Calculated properties

GGA-PBEsol run on B2 PdAl (Pm-3m), W(Pd), substituted fraction x = 1/16 (remark: doubtful) finished: substitutional energy = 2.33 eV
GGA-PBEsol run on Ti2TaIr (P4/mmm) (remark: without LO-TO splitting) finished: top zone-centre optical mode = 299 cm-1
HSE run on (110)-oriented Y2RuNi surface (P4/mmm), 4.7 Å slab (remark: doubtful: it includes the strain energy of another functional's geometry) finished: surface energy per unit area = 1.37 J m-2
HSE12 run on (10-11)-oriented Ca2PbBr6 surface (P-31m), 9.0 Å slab finished: CBM depth below vacuum = 2.92 eV